{"compound": "rubidium silver tantalum sulfide Rb2AgTaS4", "space_group": "Fddd, #70", "system": "neutral V(Rb) center, rubidium chemical potential at its upper limit", "method": "r2SCAN+rVV10", "formation energy of the unrelaxed defect [eV]": 4.23}